compound  space group  case  functional  remark  result
a bilayer of GaSe-type GaInTe2 (Te-Ga-In-Te from the bottom) on GaSe-type GaInTe2 (Te-In-Ga-Te from the bottom) midway between AbbA BaaB and AbbA CbbC stacking  -  sites lettered from the bottom, anions in capitals  r2SCAN+rVV10  not checked against measurements  relative energy with respect to AbbA BaaB stacking 19.44 meV per unit cell; distance from the top atomic plane of the lower layer to the bottom atomic plane of the upper layer 3.635 angstrom
gaseous AsH2(NHtBu)  -  name: (tert-butylamino)arsine  G0W0@ωB97X-D3(BJ)//ωB97X-D3(BJ)  -  binding energy of the occupied level numbered 1 from the HOMO, degenerate sets counted once 9.0 eV; binding energy of the occupied level numbered 2 from the HOMO, degenerate sets counted once 9.7 eV; binding energy of the occupied level numbered 3 from the HOMO, degenerate sets counted once 11.6 eV; binding energy of the occupied level numbered 4 from the HOMO, degenerate sets counted once 12.1 eV; binding energy of the occupied level numbered 5 from the HOMO, degenerate sets counted once 12.7 eV; binding energy of the occupied level numbered 6 from the HOMO, degenerate sets counted once 12.9 eV
gaseous GeI4  -  name: germanium tetraiodide  binary-encounter-Bethe (BEB) theory on G0W0 levels//ωB97X-D3(BJ)  not checked against measurements  Maxwellian EII rate coefficient at kT_e = 2 eV 1.4e-15 m³/s; Maxwellian EII rate coefficient at kT_e = 3 eV 9.9e-15 m³/s; Maxwellian EII rate coefficient at kT_e = 5 eV 5.5e-14 m³/s; Maxwellian EII rate coefficient at kT_e = 10 eV 2.3e-13 m³/s
an extra La atom in hydrogenated amorphous silicon carbonitride (SiCN:H) with 21% H  -  charge +3, mean over cells' lowest sites  r2SCAN  the glass is a bond-switching model; the guest binds to a flaw of the glass in some cells  QB(La) 2.07 e; N↑ − N↓ 0.0 Bohr magnetons
amorphous In-Zn oxide (In:Zn = 2:1)  -  Zn atom (bonded to 4 O; 2.52 Å from the defect) at interstitial H (charge -1; as H on metal; nearest metals In at 1.9 Å, In at 2.0 Å, Zn at 2.5 Å, Zn at 2.8 Å and In at 3.0 Å)  LAK on r2SCAN geometries  such values missed their lab check; a learned potential made the glass; usually not the lowest form at this charge; the sign means little, as η is near 1  ⁶⁷Zn quadrupole coupling constant (C_Q) -17.6 MHz
wet-etch step in which aqueous Cl⁻ breaks the Ti-O bond of the TiO2 cluster model Ti(OH)3-OTi(OH)3  -  3 additional explicit waters, etchant concentration 1 mol/L, via initial coordination of the entering group to the metal  ωB97M-V/C-PCM//B3LYP-D4  this method missed its lab check; includes the metal's uptake of water; the metal may hold too few waters; forms with a further bridge, which can be much lower, were left out  relative Gibbs energy of TS1 (Ti-Cl formation, 25 °C, separated reactants taken as zero) 51.7 kJ mol⁻¹; ΔG of the intermediate vs. separated reactants (bond intact, new ligand other than H2O on the metal, 25 °C) 25.6 kJ mol⁻¹; G_rel(TS2) at 25 °C (Ti–O bond rupture, isolated reactants = 0) 51.6 kJ mol⁻¹; G(product complex) − G(separated reactants) at 25 °C 37.4 kJ mol⁻¹
TiN(111) with a full layer of O where the next N would be and H on 1/3 of those O  -  band of the O-H stretch of OH bonded to three Ti (4 modes per cell), 0.9 nm² surface cell  rev-vdW-DF2  an idealized termination  mean bond distance of the stretching bonds 0.974 angstrom
amorphous indium gallium oxide with an atomic In:Ga ratio of 1:1  -  O atom (bonded to 2 In and 1 Ga at 1.88 to 2.15 Å), undefected host, quenched structure no. 6  r2SCAN with semicore states  such values missed their lab check; a learned potential made the glass  C_Q(¹⁷O) 4.46 MHz
clean β-Si3N4 (0001) surface after reconstruction  -  one impact of a neutral 5 eV H atom, perpendicular impact, aimed 1.78 Å laterally from a N atom lying 0.8 Å beneath the top and 0.46 Å from a Si atom 1.9 Å beneath the top, 0 K slab  RPBE molecular dynamics  not checked against measurements; one trajectory, not a mean  reflected H kinetic energy 4.56 eV; fraction of incident energy retained by the reflected H 91.1 %
clean (110)-oriented In0.5Ga0.5As surface  -  surface As atom (bonded to 2 In, and to O of the adsorbate; 0.2 Å above the adsorbate-free surface's top heavy atom) beside adsorbed atomic O, at a coverage of 0.69/nm²  HSE06 ΔSCF on r2SCAN+rVV10 geometries  its lab check passed, but had no case like this; the alloy is an ordered stand-in; its calibration, in a metal, may not carry over; a bond of the surface opens  BE(As 3d5/2) relative to E_vac of the surface prior to adsorption (single-line experimental calibration) 46.15 eV
W impurity at the fcc-Cu Σ13(431)[-111] STGB  -  Cu substitutional site, 2.4 Å off the boundary plane, 1 solute/0.98 nm²  r2SCAN  this method missed its lab check  impurity segregation energy with respect to the substitutional position in bulk Cu (negative = attractive) -0.25 eV
Al2O3 (amorphous, 7.2 surface OH per nm²)  -  C atom (in a molecule with no bond to the surface; bonded to 2 H and 2 C; one of 2 alike) of intact adsorbed (benzene)(1,3-cyclohexadiene)ruthenium, at a coverage of 0.90/nm²  PBEsol ΔSCF on r2SCAN+rVV10 geometries  not checked against measurements; one small patch, and a learned potential made the glass; the surface is metastable, as it has a lower form  core-level C 1s binding-energy shift (relative to C bonded to 2 H and 2 C in gaseous Ru(C6H6)(chd)) -0.52 eV
hydroxylated hexagonal La2O3(0001) surface at a coverage of 10.0 OH nm⁻²  -  surface O atom (bonded to 2 La, and to Zr of the adsorbate; 0.1 Å below the adsorbate-free surface's top heavy atom; one of 2 alike) beside the adsorbed product of the step O-H* + O-Zr(NMe2)3* → (O)2Zr(NMe2)2* + HNMe2 (earlier: Zr(NMe2)4 binds at O-H and loses NMe2 as HNMe2), at a coverage of 0.83/nm²  r2SCAN ΔSCF on r2SCAN+rVV10 geometries  its lab check passed, but had no case like this; one of several forms of this termination; the surface is metastable, as it has a lower form; the substrate's O line converged slowly; the product may have lower forms; a little less sure, as it converged slowly  ΔBE(O 1s) vs. the substrate peak 0.37 eV; O 1s final-state shift vs. the substrate line 0.22 eV
aqueous cleavage of the Si-C bond of SiF3-CH2NH2 (a cluster model of a low-k film, as made or after a plasma) by acid hydrolysis with H3O⁺  -  microsolvated by 3 extra waters, 1 mol/L etchant, associative route  ωB97M-V/C-PCM//B3LYP-D4  this method missed its lab check  Gibbs energy change ΔG for forming the prereaction complex from the separated reactants at 25 °C -20.5 kJ mol⁻¹; Gibbs energy of the first transition state relative to the separated reactants (2 Si-O bonds form, 25 °C) 2.4 kJ/mol; Gibbs energy of the addition intermediate at 25 °C measured from the isolated reactants -35.3 kJ mol⁻¹; ΔG of TS2 vs. separated reactants (Si–C cleavage + H transfer, 25 °C) 85.9 kJ mol⁻¹; G(product complex) − G(separated reactants) at 25 °C -138.1 kJ mol⁻¹
gas-phase ligand-exchange reaction Ir(acac)(1,5-cod) + BCl3 → Ir(1,5-cod)Cl + BCl2OC(CH3)(CHC(CH3)(O))  -  acac: acetylacetonate, cod: 1,5-cyclooctadiene  transition-state theory with Eckart tunneling on PBE0-D3(BJ)//ωB97X-D3(BJ)  not checked against measurements; overstated, as the saddle lies below the reactants  log10 of the high-pressure-limit rate constant (cm³ molecule⁻¹ s⁻¹) at 100 °C -15.8; log10 of the high-pressure-limit rate constant (cm³ molecule⁻¹ s⁻¹) at 200 °C -15.7; log10 of the high-pressure-limit rate constant (cm³ molecule⁻¹ s⁻¹) at 300 °C -15.6; log10 of the high-pressure-limit rate constant (cm³ molecule⁻¹ s⁻¹) at 400 °C -15.5
gaseous W(CO)4(thf)  -  name: tetracarbonyl(tetrahydrofuran)tungsten  ωB97M-V without VV10//ωB97X-D3(BJ)  not checked against measurements  orientationally averaged static electronic polarizability 24.3 Å^3
(CH3)3CNH2* → CH3C(CH2)(CH3)NH2* + H* on acac-precovered Rh(111) (1.9 acac/nm²)  -  1.57 nm² cell, acac: acetylacetonate  RPBE//rev-vdW-DF2  the clean surface's cell may differ in width  ΔΔE_TS (covered − clean, each vs. gas phase) 0.49 eV
a-InGaZnO4 terminated by OH at an areal density of 6.9 nm⁻²  -  band of the Zr-O stretch of O bonded to two Zn and Zr (mixed with the symmetric Zn-O stretch of O bonded to two Zn and Zr; one mode per cell) at the reacting site after the step O-ZrCl3* + H2O → O-ZrCl2(OH)* + HCl (earlier: ZrCl4 binds at O-H and loses Cl as HCl), 1.2 nm² surface cell  rev-vdW-DF2  one small patch, and a learned potential made the glass; other bonds also changed, which the equation doesn't show; the product may have lower forms  mean bond distance of the stretching bonds 1.959 angstrom
clean (110)-oriented GaAs surface  -  surface Ga atom (bonded to 3 As, and to O of the adsorbate; 0.3 Å below the adsorbate-free surface's top heavy atom) beside intact adsorbed AlMe2(OiPr), at a coverage of 0.74/nm²  PBEsol ΔSCF on r2SCAN+rVV10 geometries  its lab check passed, but had no case like this  ΔBE(Ga 2p3/2) vs. the substrate peak 0.02 eV
baddeleyite-type HfO2  -  F_{i}, defects of charge -1 at 1 × 10²⁰ cm⁻³, no scattering by free electrons or holes  r2SCAN + T-matrix and Boltzmann transport  this method missed its lab check on dopants that give free carriers; the defect's scattering is probably a little low; the host's anharmonic force constants fit less well than usual  average phonon-defect relaxation rate 1/τ at 1.5 THz, force-constant change only 12 ns⁻¹; average phonon-defect relaxation rate 1/τ at 2 THz, force-constant change only 58 ns⁻¹; average phonon-defect relaxation rate 1/τ at 3 THz, force-constant change only 47 ns⁻¹; average phonon-defect relaxation rate 1/τ at 4 THz, force-constant change only 48 ns⁻¹; average phonon-defect relaxation rate 1/τ at 6 THz, force-constant change only 87 ns⁻¹; average phonon-defect relaxation rate 1/τ at 8 THz, force-constant change only 120 ns⁻¹
(100) LiF surface  -  ligand transfer F* + HCOOH → HCOO* + HF, which hands HCOO to a top Li atom (originally bonded to 5 F), 1.18 nm² supercell  RPBE//r2SCAN+rVV10  r2SCAN+rVV10 missed its lab check on barriers; a lower path may exist; no saddle was found; the ligand ends on another atom  activation energy from the adsorbed state 1.03 eV
the second transition state in the aqueous cleavage of the Si-Si bond of SiH2F-SiH3 (a cluster model of silicon) by water (helped by H3PO4)  -  3 further explicit waters, etchant at 1 mol/L, associative path; at this point: Si-Si breaks  B3LYP-D4/C-PCM  the vibrations don't confirm a saddle  d(Si–Si) for the bond to the leaving group 3.288 angstrom
bilayer of BiTeBr (Br-Bi-Te from the bottom) on BiTeBr (Te-Bi-Br from the bottom) in AbC AcB stacking  -  bottom-up stacking notation, uppercase anions  rev-vdW-DF2  not checked against measurements; sensitive to the choice of valence shells  distance from the top atomic plane of the lower layer to the bottom atomic plane of the upper layer 2.942 angstrom
trigonal NNb2  P-31m, #162  oxygen hopping between interstitial positions  PBEsol on rescaled r2SCAN geometries  not checked against measurements  classical (001) in-plane migration barrier (no ZPE) 1.88 eV; migration energy Em within the (001) plane including r2SCAN ZPE 1.86 eV